Simulation summary

We ran PET-OMat-S (machine-learned potential) on HfWO5 (#31) (-1% equibiaxial strain in (010)) and found that its mean atomic volume is 14.4 Å3/atom.
When CaGd4Pd2Zn (I4/mcm) is calculated with PBE+U, the mean atomic volume is 26.2 Å3/atom.